Simulation summary

initially clean RuAl(110) after adsorption of 16.0 S atoms per nm², 1.00 nm² surface cell / r²SCAN+rVV10 (remark: a rebuilt layer, which a real surface needn't reach; r2SCAN+rVV10's magnetism here may be an artefact) / average Bader charge before modification on lifted surface Al bonded to 3 added S 1.72 e / mean Bader charge of lifted surface Al bonded to 3 S from the added atoms, after modification 2.21 e / Al–Ru bond length before modification, averaged over the intact back bonds of raised surface Al bonded to 3 added S 2.578 Å / mean bond length after surface treatment for the retained back bonds to ruthenium of a lifted surface aluminum atom binding 3 added S 2.652 Å
amorphous Si3N4 with 4.3 F and 4.3 NH per nm², band of the antisymmetric Si-N stretch of NH bonded to two Si (mixed with the bend of NH bonded to two Si; one mode per cell), 1.2 nm² cell / rev-vdW-DF2 (remark: one small patch, and a learned potential made the glass) / average length of the bonds undergoing the stretching vibration 1.696 Å
bromine-passivated germanium (111) surface, reaction H2(g) + Br* → H* + HBr(g) (exchange with a surface group; the two bonds swap partners) at a surface Ge atom, 1.25 nm² surface cell / r²SCAN+rVV10 (remark: not checked against measurements) / energy change on going from the separated reactants to the separated products 0.69 eV / product-complex energy relative to the separated reactants (products adsorbed, not yet desorbed) 0.46 eV / energy cost of desorbing the gaseous product from the surface 0.24 eV
an isolated pair of neutral Si and Sn atoms, lowest electronic state found / scalar-relativistic r²SCAN / highest occupied molecular orbital (HOMO) energy at r = 0.7 Å -5.33 eV / highest occupied molecular orbital (HOMO) energy at r = 0.8 Å -7.23 eV / highest occupied molecular orbital (HOMO) energy at r = 0.9 Å -7.57 eV / highest occupied molecular orbital (HOMO) energy at r = 1 Å -7.34 eV / highest occupied molecular orbital (HOMO) energy at r = 1.1 Å -7.09 eV / highest occupied molecular orbital (HOMO) energy at r = 1.2 Å -6.89 eV